Computed values

We ran r²SCAN+U shifted to the HSE06 gap on Ca1 Fe1 La1 O6 V1 (No. 1) and found that its calculated absorption onset energy minus bandgap is 0.23 eV, its direct optical absorption onset E_onset at 10 μm⁻¹ is 3.29 eV, its α_direct at λ = 589 nm is 0.00 per μm and its limiting efficiency of a 0.5-micrometre-thick solar cell based on the direct absorption spectrum is 5.8 %. When As2 Be1 Na1 Zn1 (No. 12) is calculated with r²SCAN shifted to the HSE06 gap, the calculated absorption onset energy minus bandgap is 0.46 eV, the direct optical absorption onset E_onset at 10 μm⁻¹ is 2.34 eV, the α_direct at λ = 589 nm is 4.8 per μm and the limiting efficiency of a 0.5-micrometre-thick solar cell based on the direct absorption spectrum is 16.6 %. When Cl5 F1 Tl2 V1 (No. 107) is calculated with r²SCAN+U+rVV10 shifted to the HSE06 gap, the calculated absorption onset energy minus bandgap is 0.41 eV, the direct optical absorption onset E_onset at 10 μm⁻¹ is 2.82 eV, the α_direct at λ = 589 nm is 0.00 per μm and the limiting efficiency of a 0.5-micrometre-thick solar cell based on the direct absorption spectrum is 12.4 %. We ran r²SCAN shifted to the HSE06 gap on Ag1 Ca1 P1 (No. 62) and found that its calculated absorption onset energy minus bandgap is 0.53 eV, its direct optical absorption onset E_onset at 10 μm⁻¹ is 2.10 eV, its α_direct at λ = 589 nm is 10 per μm and its limiting efficiency of a 0.5-micrometre-thick solar cell based on the direct absorption spectrum is 21.6 %. When Pt2 Sb2 Sc1 Y1 (No. 6) is calculated with r²SCAN shifted to the HSE06 gap, the calculated absorption onset energy minus bandgap is 0.11 eV, the direct optical absorption onset E_onset at 10 μm⁻¹ is 1.51 eV, the α_direct at λ = 589 nm is 31 per μm and the limiting efficiency of a 0.5-micrometre-thick solar cell based on the direct absorption spectrum is 26.2 %. When MnBr3 (P-1) is calculated with r²SCAN+U+rVV10 shifted to the HSE06 gap, the calculated absorption onset energy minus bandgap is 0.08 eV, the direct optical absorption onset E_onset at 10 μm⁻¹ is 1.62 eV and the limiting efficiency of a 0.5-micrometre-thick solar cell based on the direct absorption spectrum is 30.0 %. We ran r²SCAN+U+rVV10 shifted to the HSE06 gap on Fe2GaCl8 (Cm) and found that its calculated absorption onset energy minus bandgap is 0.18 eV, its direct optical absorption onset E_onset at 10 μm⁻¹ is 1.55 eV, its α_direct at λ = 589 nm is 0.00 per μm and its limiting efficiency of a 0.5-micrometre-thick solar cell based on the direct absorption spectrum is 17.3 %. When α-manganese(II) pyrovanadate is calculated with r²SCAN+U shifted to the HSE06 gap, the calculated absorption onset energy minus bandgap is 0.06 eV, the direct optical absorption onset E_onset at 10 μm⁻¹ is 2.46 eV, the α_direct at λ = 589 nm is 0.00 per μm and the limiting efficiency of a 0.5-micrometre-thick solar cell based on the direct absorption spectrum is 17.1 %. When At1 Br7 Pb4 (No. 156) is calculated with r²SCAN shifted to the HSE06 gap + SOC, the calculated absorption onset energy minus bandgap is 0.50 eV, the direct optical absorption onset E_onset at 10 μm⁻¹ is 3.07 eV, the α_direct at λ = 589 nm is 2.5 per μm and the limiting efficiency of a 0.5-micrometre-thick solar cell based on the direct absorption spectrum is 20.1 %. When Co3 Cr1 O16 P4 (No. 6) is calculated with r²SCAN+U shifted to the HSE06 gap, the calculated absorption onset energy minus bandgap is 0.08 eV, the direct optical absorption onset E_onset at 10 μm⁻¹ is 2.76 eV, the α_direct at λ = 589 nm is 0.00 per μm and the limiting efficiency of a 0.5-micrometre-thick solar cell based on the direct absorption spectrum is 12.6 %. We ran r²SCAN+rVV10 shifted to the HSE06 gap on At1 Sc1 Se1 (No. 59) and found that its calculated absorption onset energy minus bandgap is 0.33 eV, its direct optical absorption onset E_onset at 10 μm⁻¹ is 2.74 eV, its α_direct at λ = 589 nm is 0.0075 per μm and its limiting efficiency of a 0.5-micrometre-thick solar cell based on the direct absorption spectrum is 14.4 %. We ran r²SCAN+rVV10 shifted to the HSE06 gap on Bi2 Cs2 Rb2 Zn1 (No. 166) and found that its calculated absorption onset energy minus bandgap is 0.78 eV, its direct optical absorption onset E_onset at 10 μm⁻¹ is 2.16 eV, its α_direct at λ = 589 nm is 7.1 per μm and its limiting efficiency of a 0.5-micrometre-thick solar cell based on the direct absorption spectrum is 14.4 %. We ran r²SCAN shifted to the HSE06 gap on C1 F2 Y2 (No. 164) and found that its calculated absorption onset energy minus bandgap is 0.20 eV, its direct optical absorption onset E_onset at 10 μm⁻¹ is 2.29 eV, its α_direct at λ = 589 nm is 0.00 per μm and its limiting efficiency of a 0.5-micrometre-thick solar cell based on the direct absorption spectrum is 17.4 %. When BaPdIrO6 (P312) is calculated with r²SCAN shifted to the HSE06 gap, the calculated absorption onset energy minus bandgap is 0.13 eV, the direct optical absorption onset E_onset at 10 μm⁻¹ is 2.38 eV, the α_direct at λ = 589 nm is 0.64 per μm and the limiting efficiency of a 0.5-micrometre-thick solar cell based on the direct absorption spectrum is 19.4 %. We ran r²SCAN+rVV10 shifted to the HSE06 gap on Ba2CaIn2P4 (C2/m) and found that its calculated absorption onset energy minus bandgap is 0.29 eV, its direct optical absorption onset E_onset at 10 μm⁻¹ is 2.32 eV, its α_direct at λ = 589 nm is 7.1 per μm and its limiting efficiency of a 0.5-micrometre-thick solar cell based on the direct absorption spectrum is 24.4 %. We ran r²SCAN shifted to the HSE06 gap on Ca2 Mo1 O6 Sn1 (No. 14) and found that its calculated absorption onset energy minus bandgap is 0.12 eV, its direct optical absorption onset E_onset at 10 μm⁻¹ is 1.94 eV, its α_direct at λ = 589 nm is 24 per μm and its limiting efficiency of a 0.5-micrometre-thick solar cell based on the direct absorption spectrum is 16.6 %. When H2 O6 Os1 Rb3 (No. 11) is calculated with r²SCAN shifted to the HSE06 gap, the calculated absorption onset energy minus bandgap is 0.01 eV, the direct optical absorption onset E_onset at 10 μm⁻¹ is 3.94 eV, the α_direct at λ = 589 nm is 0.00 per μm and the limiting efficiency of a 0.5-micrometre-thick solar cell based on the direct absorption spectrum is 8.4 %. We ran r²SCAN shifted to the HSE06 gap on Li1 Na1 Nb2 Se4 (No. 164) and found that its calculated absorption onset energy minus bandgap is 0.62 eV, its direct optical absorption onset E_onset at 10 μm⁻¹ is 1.62 eV, its α_direct at λ = 589 nm is 37 per μm and its limiting efficiency of a 0.5-micrometre-thick solar cell based on the direct absorption spectrum is 15.8 %. We ran r²SCAN+U shifted to the HSE06 gap on Co3Mn3Sn2O16 (Cm) and found that its calculated absorption onset energy minus bandgap is 0.04 eV, its direct optical absorption onset E_onset at 10 μm⁻¹ is 2.94 eV, its α_direct at λ = 589 nm is 0.00 per μm and its limiting efficiency of a 0.5-micrometre-thick solar cell based on the direct absorption spectrum is 8.0 %. We ran r²SCAN+rVV10 shifted to the HSE06 gap on K2GeAs2 (Ibam) and found that its calculated absorption onset energy minus bandgap is 0.31 eV, its direct optical absorption onset E_onset at 10 μm⁻¹ is 2.38 eV, its α_direct at λ = 589 nm is 3.9 per μm and its limiting efficiency of a 0.5-micrometre-thick solar cell based on the direct absorption spectrum is 22.4 %. When Cr4 Ga3 N3 Y2 (No. 15) is calculated with r²SCAN shifted to the HSE06 gap, the calculated absorption onset energy minus bandgap is 0.47 eV, the direct optical absorption onset E_onset at 10 μm⁻¹ is 1.38 eV, the α_direct at λ = 589 nm is 63 per μm and the limiting efficiency of a 0.5-micrometre-thick solar cell based on the direct absorption spectrum is 16.7 %. When CrBe2 (P63/mmc) is calculated with r²SCAN shifted to the HSE06 gap, the calculated absorption onset energy minus bandgap is 0.19 eV, the direct optical absorption onset E_onset at 10 μm⁻¹ is 1.33 eV, the α_direct at λ = 589 nm is 28 per μm and the limiting efficiency of a 0.5-micrometre-thick solar cell based on the direct absorption spectrum is 26.5 %. We ran r²SCAN shifted to the HSE06 gap + SOC on C₁₀H₁₂I₄N₂Pb (No. 14) and found that its calculated absorption onset energy minus bandgap is 0.00 eV, its direct optical absorption onset E_onset at 10 μm⁻¹ is 2.75 eV, its α_direct at λ = 589 nm is 1.5 per μm and its limiting efficiency of a 0.5-micrometre-thick solar cell based on the direct absorption spectrum is 24.2 %. We ran r²SCAN shifted to the HSE06 gap on LiYHf2N4 (Cmcm) and found that its calculated absorption onset energy minus bandgap is 0.87 eV, its direct optical absorption onset E_onset at 10 μm⁻¹ is 2.41 eV, its α_direct at λ = 589 nm is 4.6 per μm and its limiting efficiency of a 0.5-micrometre-thick solar cell based on the direct absorption spectrum is 13.1 %.